DFT results

compound	method	remark	result
the reaction MoCp2* → Mo(Cp)* + (Cp)* on Mo(111)	rev-vdW-DF2	this method missed its lab check	ETS − EIS, with the adsorbed reactant as initial state 0.53 eV
surface reaction C2H5* → C2H4* + H* on the Si-terminated IrSi(011) surface (axes b < a < c)	optB88-vdW//rev-vdW-DF2	the same calculation in rev-vdW-DF2 missed its lab check	ETS − EIS, with the adsorbed reactant as initial state 1.36 eV
surface step AlH2(N(CH3)3)* → AlH(N(CH3)3)* + H* on the Ir(111) surface	RPBE//rev-vdW-DF2	-	ETS − EIS, with the adsorbed reactant as initial state 0.13 eV
surface reaction NH3_ads → NH2_ads + H_ads on single-crystal Rh(111)	optB88-vdW//rev-vdW-DF2	the same calculation in rev-vdW-DF2 missed its lab check	ETS − EIS, with the adsorbed reactant as initial state 1.42 eV; apparent activation energy relative to the gas-phase reactant 0.29 eV